First-principles data

| formula | space group | case | theory | remark | result |
|---|---|---|---|---|---|
| β-Mg3As2 | P-3m1 | +2% biaxial strain in the (10-10) plane | DFT (PBE) | - | hole mass (harmonic mean over directions) 0.160 m_e; energy relative to the unstrained cell 3.788 meV/atom; mean in-plane stress, positive in tension 1.470 GPa |
| orthorhombic ZrSi2O6 | C222 | +1.2% biaxial strain in the (001) plane | DFT (PBE) | doubtful | hole mass (harmonic mean over directions) 2.004 m_e |
| monoclinic TiSiN2O | Cm | - | DFT (PBE) | - | hole mass (harmonic mean over directions) 1.392 m_e |
| monoclinic PbHg3Se2Te2 | Cm | - | DFT (PBEsol) | doubtful: the gap is so narrow that the bands may be inverted | hole mass (harmonic mean over directions) 0.661 m_e |